GaAlP2 [P-4m2] by PBEsol → elastic Debye temperature 472.3 K
AgPt [P4/mmm] by PBEsol → elastic Debye temperature 236.8 K
VHfB2 [P4/mmm] by r2SCAN → elastic Debye temperature 533.3 K
CaCS3 [R-3c] by PBEsol → elastic Debye temperature 276.2 K
Mo2SbP [P-6m2] by PBEsol → elastic Debye temperature 451.4 K
MgCN2 [C2/m] by PBEsol → elastic Debye temperature 492.1 K
Pb3MgSe4 [Pm-3m] by PBEsol → elastic Debye temperature 226.3 K
D022 tantalum trialuminide [I4/mmm] by PBEsol → elastic Debye temperature 521.0 K